Computed values

ωB97M-V//ωB97X-D3(BJ) gives the dissociation of SrH2 into SrH and H in the gas phase (remark: not checked against measurements) a bond dissociation energy D_0 of 2.52 eV. PBE0-D3(BJ)//ωB97X-D3(BJ) predicts that the dissociation of Nb(O)H into NbO and H in the gas phase (remark: not checked against measurements) has a bond dissociation energy D_0 of 2.58 eV. PBE0-D3(BJ)//ωB97X-D3(BJ) gives the gas-phase dissociation GaEtCl2 → GaEtCl + Cl (remark: not checked against measurements) a bond dissociation energy D_0 of 4.30 eV. B2GP-PLYP-D3(BJ)//ωB97X-D3(BJ) predicts that the loss of SiH3 from Rh(SiH3)(CO) to give Rh(CO) in the gas phase (remark: not checked against measurements) has a bond dissociation energy D_0 of 3.06 eV. r2SCAN-D4//ωB97X-D3(BJ) gives the gas-phase dissociation SiMe(OEt)3 → SiMe(OEt)2 + OEt (remark: not checked against measurements; a structure keeps a stray imaginary mode) a bond dissociation energy D_0 of 4.87 eV. B2GP-PLYP-D3(BJ)//ωB97X-D3(BJ) predicts that the dissociation of CuCl(NH3) into Cu(NH3) and Cl in the gas phase (remark: not checked against measurements) has a bond dissociation energy D_0 of 4.99 eV. ωB97M-V//ωB97X-D3(BJ) predicts that the gas-phase atomization of BF to B + F (remark: not checked against measurements) has a bond dissociation energy D_0 of 7.88 eV. PBE0-D3(BJ)//ωB97X-D3(BJ) gives the gas-phase dissociation GeH3(NEtMe) → GeH3 + NEtMe (remark: not checked against measurements) a bond dissociation energy D_0 of 2.83 eV. r2SCAN-D4//ωB97X-D3(BJ) predicts that the dissociation of C6F12O into CF3CFC(O)CF(CF3)2 and F in the gas phase (parent molecule: perfluoro(2-methyl-3-pentanone)) (remark: not checked against measurements) has a bond dissociation energy D_0 of 4.32 eV. r2SCAN-D4//ωB97X-D3(BJ) gives the gas-phase bond fission HSCH2CH2SH → 2 CH2SH (parent molecule: 1,2-ethanedithiol) (remark: not checked against measurements) a bond dissociation energy D_0 of 2.89 eV. r2SCAN-D4//ωB97X-D3(BJ) gives the dissociation of HfH2Cl into HfHCl and H in the gas phase (remark: not checked against measurements) a bond dissociation energy D_0 of 3.21 eV. ωB97M-V//ωB97X-D3(BJ) predicts that the gas-phase dissociation Si(vinyl)Cl → SiCl + C2H3 (remark: not checked against measurements) has a bond dissociation energy D_0 of 3.66 eV.